{"compound": "Cu3Ni2Al", "space_group": "No. 191", "method": "r2SCAN meta-GGA", "density ρ [g/cm³]": 7.427, "average nearest-neighbour interatomic distance [Å]": 2.404, "lattice parameter a [Å]": 4.595, "unit-cell parameter c [Å]": 4.097, "avg. NN distance at the Al site (6 neighbors) [Å]": 2.653}
{"compound": "AlGa2P2As", "space_group": "No. 164", "system": "at 1.5 GPa", "method": "MACE-MPA-0 (machine-learned potential)", "remark": "without LO-TO splitting", "highest Γ-point phonon frequency [cm-1]": 242}
{"compound": "CrMo2VO6", "space_group": "No. 146", "system": "at 2 GPa", "method": "HSE12s", "electronic density of states near the Fermi level (within about 0.2 eV) [states/eV per atom]": 0.332}
{"compound": "LaYFe2Ge2Si4", "space_group": "Amm2", "method": "r2SCAN meta-GGA", "electronic density of states near the Fermi level (within about 0.2 eV) [states/eV per atom]": 0.412}
{"compound": "Al3MoZr4", "space_group": "No. 139", "method": "PBEsol+DMFT", "largest lasting magnetic moment of any d shell in the paramagnetic regime [μ_B]": 0.061, "maximum equal-time d-shell moment [μ_B]": 1.660, "ratio of the quasiparticle effective mass to the band mass": 1.010}
{"compound": "In3AlAs3Sb", "space_group": "Pmm2", "method": "HSE06 hybrid DFT", "remark": "without LO-TO splitting", "highest Γ-point phonon frequency [cm-1]": 332}
{"compound": "β-Sn", "space_group": "I41/amd", "method": "r2SCAN meta-GGA", "lattice parameter a [Å]": 5.865, "unit-cell parameter c [Å]": 3.206, "density ρ [g/cm³]": 7.150, "average nearest-neighbour interatomic distance [Å]": 3.040, "shortest Sn–neighbor distance in the first coordination shell [Å]": 3.040, "d_max from Sn to its first coordination shell [Å]": 3.206, "lab value": "a = 5.83, c = 3.18 Å (tetragonal, 298 K), density 7.28 g/cm³ (body-centred tetragonal)"}
{"compound": "ZnLiPd6Pt4", "space_group": "No. 139", "method": "DFT (PBEsol)", "V/N [A^3/atom]": 14.2}